Simulation summary

Q: What does DFT-PBE give for indium gallium aluminum arsenide (InGaAlAs₃) (P3m1)?
A: The lowest q = 0 optical phonon frequency ν_opt (minus sign if imaginary) is 46.29 1/cm.

Q: What does SevenNet-l3i5 (machine-learned potential) give for Ca₃Ag₂ intermetallic (P4/mbm)?
A: The lowest q = 0 optical phonon frequency ν_opt (minus sign if imaginary) is 57.84 1/cm.